crystal	system	theory	remark	¹⁷O quadrupolar coupling constant C_Q [MHz]
a-InGaZnO4 (cooling rate 3 K/ps)	O atom (bonded to 1 In, 1 Ga and 2 Zn; 3.80 Å from the defect) at an O vacancy (charge 0; the missing O was bonded to 1 In, 1 Ga and 2 Zn; nearest metals Zn at 1.4 Å, Zn at 1.7 Å, In at 2.3 Å, Ga at 2.7 Å and Ga at 3.1 Å)	LAK on r2SCAN geometries	such values missed their lab check; a learned potential made the glass; includes a lasting rearrangement of the glass; the sign means little, as η is near 1	1.84